Simulation summary

transition-state theory on rev-vdW-DF2//r2SCAN+rVV10 run on methylated amorphous SiO2 (a model of SiOCH), with 2.8 Si-CH3 and 1.4 OH per nm², carrying the product of O-H* + Ru(C6H6)(chd) → O-Ru(C6H6)(chd·H)*, reaction Ru(C6H6)(chd·H)* + H2 → RuH(C6H6)* + chd·H2, 1.45 nm² periodic slab, gas held at 10 Pa (remark: not checked against measurements; a lower path may exist; an unconfirmed saddle; one patch of a glass that a learned potential made; the saddle may be that of another motion; the slab may have a lower form; with estimated vibrations) finished: log10 of the rate constant of the reaction from the adsorbed state in s⁻¹ (250 °C) = -1.1
DD-PBE0 on HSE06 geometries run on monoclinic InGaZnO4 (IGZO) (P2/m, no. 10), Re_Ga, Ga and Zn ordered in rows, charge +3, spin 1/2, about Cs symmetry, nucleus: O with 1 Re at 1.81 Å and 2 Zn at 2.11 to 2.12 Å, 1.81 Å from the atom with the most spin finished: isotropic ¹⁷O hyperfine coupling a = -9.88 MHz, axial ¹⁷O hyperfine coupling b (A∥ = a + 2b) = -21.9 MHz, quadrupole coupling eQVzz/h of ¹⁷O = 6.19 MHz, net spin on the atom (in its Voronoi cell) = 0.116 electrons